{"compound": "AgHf₄In₃", "space_group": "#139", "method": "BEEF-vdW", "electronic density of states near the Fermi level (within about 0.2 eV) [states/eV per atom]": 0.801}